Within LAK, Y4CNS2 [P2/m] is found to have an average volume per atom of 18.8 Å3/atom.